Simulation summary

Pt3Rh2Se10 in P-3m1
functional: r²SCAN+rVV10
bulk modulus B: 55 GPa